Simulation summary

With r2SCAN, we obtain for Au substituting for Ag (14-fold site) in Sc4ZrAg3 [P4/mmm] (1 in 12) a substitution energy of -1.27 eV.
Calculations on the Y_Zr defect in rhombohedral Be₁₇Zr₂ [No. 166] (substituted fraction x = 1/4) with r²SCAN+rVV10 yield a substitution energy of 1.02 eV.
Calculations on the Hg_In defect in orthorhombic MgLa₃Pt₂AuIn₂ [No. 38] (substituted fraction x = 1/8) with PBEsol yield a substitution energy of 0.12 eV.
Calculations on the Zn_Al defect in rhombohedral Hf₂Cr₃Al [No. 166] (substituted fraction x = 1/4) with PBEsol yield a substitution energy of 0.60 eV.
Calculations on the Ge_Te defect in rhombohedral PtTe [No. 166] (substituted fraction x = 1/14) with r²SCAN+D3(BJ) (remark: doubtful) yield a substitution energy of 0.55 eV.
Calculations on Cd substituting for Bi in Ca5Bi3 [P63/mcm] (1 in 12) with LDA (remark: doubtful: it includes the strain energy of another functional's geometry) yield a substitution energy of 2.03 eV.
With optB88-vdW, we obtain for the La_Sc defect in rhombohedral Sc₂PBi [No. 166] (substituted fraction x = 1/14) (remark: doubtful: it includes the strain energy of another functional's geometry) a substitution energy of 0.19 eV.
With r2SCAN, we obtain for Ge substituting for Sb (site 1 of 2) in Sr8Sb5Te [I-4] (1 in 10) a substitution energy of 2.03 eV.
Calculations on the Ga_Si defect in tetragonal La₂Ni₂GeSi [No. 99] (substituted fraction x = 1/4) with PET-MAD-S 1.6 (machine-learned potential) yield a substitution energy of 0.45 eV.
With PBEsol, we obtain for the Pb_As defect in tetragonal LaRhAsO [No. 129] (substituted fraction x = 1/8) a substitution energy of 1.20 eV.
Calculations on the S_Se defect in tetragonal BeAg₂GeSe₄ [No. 82] (substituted fraction x = 1/16) with PET-OMat-S (machine-learned potential) yield a substitution energy of -0.15 eV.
Calculations on the Au_Ni defect (5-fold site) in tetragonal YNi₃Si₃ [No. 139] (substituted fraction x = 1/12) with r²SCAN+rVV10 yield a substitution energy of 1.09 eV.